DFT results

triclinic Rb4Cd4O2Se3S [No. 1] by PBEsol -> ΔH_f -1.00 eV per atom
orthorhombic ordered Mg0.25Cd0.5Zn0.25Te0.5S0.5 [No. 35] by PET-OMAD-S (machine-learned potential) -> ΔH_f -0.64 eV per atom
orthorhombic BaCaCoNaN [No. 74] by HSE06 -> ΔH_f 0.08 eV per atom
tetragonal ordered Pt3Al0.75Ga0.25 [No. 111] by MACE-MPA-0 (machine-learned potential) -> ΔH_f -0.64 eV per atom
NbSe2IBr [P-1], sheet, 1 layer by HSE06+D3(BJ) (remark: doubtful: it includes the strain energy of another functional's geometry) -> ΔH_f -0.79 eV per atom
Cd3Hg2S3Se2 [C2] by r2SCAN+rVV10 -> ΔH_f -0.56 eV per atom
orthorhombic YRu2BP [No. 63] by HSE06 (remark: doubtful: it includes the strain energy of another functional's geometry) -> ΔH_f -0.87 eV per atom
ZrV2SnSe8 [C2] by LDA (remark: doubtful: it includes the strain energy of another functional's geometry) -> ΔH_f -0.66 eV per atom
In3Ga2Sb5 [I-4m2] by MACE-MPA-0 (machine-learned potential) -> ΔH_f -0.13 eV per atom
monoclinic Ta2Co3Cu3 [No. 8] by HSE06 (remark: doubtful: it includes the strain energy of another functional's geometry) -> ΔH_f 0.25 eV per atom
cubic TiIrPdCu [No. 216] by SevenNet-l3i5 (machine-learned potential) -> ΔH_f -0.51 eV per atom
orthorhombic Sr2OSe [No. 63] by r2SCAN -> ΔH_f -2.57 eV per atom
HfZrMo2O10 [P-1] by WC (remark: doubtful: it includes the strain energy of another functional's geometry) -> ΔH_f -2.58 eV per atom
monoclinic ordered AgGa2AsSe0.5S1.5 [No. 5] by PET-OMat-S (machine-learned potential) -> ΔH_f -0.41 eV per atom
ZrSnS3Se [Cm], sheet, 1 layer by r2SCAN+D3(BJ) -> ΔH_f -1.05 eV per atom
rutile-type silicon(IV) oxide by LDA -> ΔH_f -3.12 eV per atom [expt.: formation enthalpy -874.4 kJ/mol (stishovite, 298 K)]